Simulation summary

r2SCAN+U gives Bi1 Fe1 Ni2 O6 [R3, rhombohedral] a saturation magnetization of 0.53 T.

DFT (r2SCAN) gives Ag1 F6 K2 Pd1 [Fm-3m, cubic] a saturation magnetization of 0.073 T and a Fermi-level spin polarization of 100 %.